DFT results

Compound, Space group, System, Theory, Theoretical band gap E_g [eV]
BaCu2In2Mg4Sr, "P4mm, tetragonal", 2 + 2 superlattice, vdW-DF2, 0.0
GeMn2Pd4Si, "C2/m, monoclinic", 2 + 2 superlattice, DFT-PBEsol, 0.0